FeCoNi6B4 in Amm2 by GGA-PBEsol -> net magnetic moment 0.20 μB per atom
Hf2PtSi2 in P4/mbm, (100)-oriented surface, slab thickness = 9.5 Å by HSE06 (remark: doubtful: it includes the strain energy of another functional's geometry) -> surface energy 2.04 J/m²
MnFeCo5 in P2/m by r²SCAN (remark: doubtful) -> energy of mixing from Mn2Co5 and Fe2Co5 in the R-3m structure -10.61 meV/atom
V3Cu2 in I4/mmm, (001) surface, 20.6 Å film by HSE06 -> calculated band gap 0.00 eV
Ti3V2N4 in C2/m, (001)-oriented surface, slab thickness = 12.4 Å by r²SCAN -> mean distance to the nearest neighbour 1.986 Å, distance between the film's outermost nuclei 10.65 Å, shortest distance between two atoms 1.880 Å
CaCu3S3 in R-3, neutral interstitial S, 28-atom supercell, referenced to the pure elements by vdW-DF-C09 (remark: doubtful: it includes the strain energy of another functional's geometry) -> formation energy 0.71 eV
Nb2TiMoC4 in I-4m2, Hf substituting for Mo, 1 in 4 by HSE06 (remark: doubtful: it includes the strain energy of another functional's geometry) -> substitution energy -2.50 eV
WInO4 in P21/c, (001)-oriented surface, slab thickness = 10.6 Å by HSE12s+SOC -> electron affinity 4.52 eV